Crystal	Symmetry	System	Method	Remark	Result
ZrN (zirconium mononitride)	Fm-3m	under negative hydrostatic pressure	DFT-r2SCAN	not checked against measurements; approximate; only a few wavevectors were tested	ideal strength (true stress, limited by phonon instability) 33.7 GPa; mean engineering linear strain εc at which the lattice first becomes unstable 6.8 %
TiO2 (titania)	P4_2/mnm	rutile-type, (110)[001] shear, all other stress components relaxed	DFT-r2SCAN	not checked against measurements; approximate; only a few wavevectors were tested	ideal strength (true stress, limited by phonon instability) 3.10 GPa; engineering shear strain at which the crystal first becomes unstable 2.4 %
TiN (titanium mononitride)	Fm-3m	under uniaxial compression along [100], all other stress components relaxed	DFT-r2SCAN	not checked against measurements; approximate; only a few wavevectors were tested	ideal strength (true stress, limited by phonon instability) 122.0 GPa
Ni (nickel)	Fm-3m	[100] tensile deformation with full transverse and shear relaxation	DFT-PBEsol	not checked against measurements; approximate; only a few wavevectors were tested	ideal strength (true stress, limited by elastic instability) 26.9 GPa; nominal tensile strain at the onset of instability 14.8 %
TaC (tantalum monocarbide)	Fm-3m	[110] tensile deformation with full transverse and shear relaxation	DFT-r2SCAN	not checked against measurements; approximate; only a few wavevectors were tested	ideal strength (true stress, limited by phonon instability) 32.6 GPa; nominal tensile strain at the onset of instability 7.6 %